1. orthorhombic AlHfMo (Amm2): r²SCAN, with independent particles thin-film extinction coefficient (k) at λ = 365 nm 2.91, optical constant n of the film at a wavelength of 365 nm 2.32